Formula  Case  Functional  Remark  Median energy of its other sites above the most stable [eV]
additional Br atom in a-Ti$_{42}$Si$_{8}$N$_{50}$  mean over cells  r²SCAN on a learned potential's geometries  a learned potential made the glass; too high, as those sites weren't relaxed in DFT  4.61